Task: estimate the rev-vdW-DF2 result for NbBSe (R-3m) (+1.5% uniaxial strain along [1-100]).
Answer: electronic density of states near the Fermi level (within about 0.2 eV) 0.233 states/eV per atom

Task: estimate the r2SCAN-L result for MgCdHgTe₃ (Cm, #8).
Answer: calculated energy gap 1.01 eV

Q: What does HISS give for NiZnAl4 (I41/amd)?
A: The electronic density of states near the Fermi level (within about 0.4 eV) is 0.245 states/eV per atom.

Task: estimate the DFT-HSE06 result for ordered Pt₃In₀.₅Al₀.₅ (P4/mmm, #123).
Answer: calculated energy gap 0.00 eV

Task: estimate the DFT-PBEsol result for Ti₂CS (R3m, #160) (fixed Hf₂CS cell).
Answer: Fermi-surface average of vF 2.774 10⁵ m/s, polarization-averaged intraband plasma energy 1.562 eV, free-carrier plasma energy in the ab plane 1.723 eV, unscreened plasma frequency along c 1.175 eV, direction-averaged ρλ 57.97 10⁻¹⁶ Ω m² and ab-plane ρ × λ 48.24 10⁻¹⁶ Ω m²

Q: What does DFT-HSE06 give for Sn7S2Se2Te3 (R-3m) (on the lattice of Pb7S2Se2Te3)?
A: The calculated min. direct gap is 0.220 eV.

Q: What does DFT-HSE06 give for CaEuSn₄ (P2/m, #10)?
A: The magnetic moment per atom is 1.17 μ_B/atom.

Task: estimate the DFT-PBEsol result for ScMn2Si2 (I4/mmm) (remark: doubtful: it relaxed to a cell whose proportions differ from the given one's by over 8%).
Answer: cell volume per atom 14.1 Å3/atom